DFT results

crystal & space group & system & method & remark & result & experimental value \\
\hline
Y2O3 & P6/mmm & started as P321 & PBE & - & density 4.004 g/cm³; mean distance to the nearest neighbour 2.298 Å; lattice constant a 5.952 Å; lattice constant c 3.053 Å; shortest distance from Y to another atom 2.298 Å & Y2O3 (cubic, Ia-3): density = 5.03 g/cm³ (X-ray density) \\
orthorhombic cobalt monoboride & #62 & - & rev-vdW-DF2 & doubtful & density of states within about 0.2 eV of the Fermi level 0.177 states/eV per atom & - \\
tetragonal Al₂PSb & #123 & at 3 GPa & PBEsol & - & lattice constant a 3.792 Å; lattice constant c 5.320 Å; density 4.486 g/cm³; mean distance to the nearest neighbour 2.660 Å; shortest distance from Al to its first shell of neighbours 2.660 Å; longest distance from Al to its first shell of neighbours 2.682 Å & - \\
Cd4S2SeTe & P3m1 & - & PBEsol & - & formation energy -0.53 eV/atom & - \\